Crystal & Space group & Case & Theory & Change of the cell's net moment with one He atom added [μB] \\
\hline
La2Ru12P7 & P-6 & He_i center & r2SCAN meta-GGA & 0.00 \\
Mg5NbRh6 & Cmmm & He_i center & r2SCAN meta-GGA & 0.00 \\
SrO3 & Aea2 & He_i center & r2SCAN meta-GGA & 0.00 \\
Sc2Ru12P7 & P-6 & He_i center & r2SCAN meta-GGA & 0.00 \\
NiIr3Si2 & P-4m2 & interstitial He & r2SCAN meta-GGA & 0.00 \\
Ti3SiN & Cmcm & He_i center & r2SCAN meta-GGA & 0.00 \\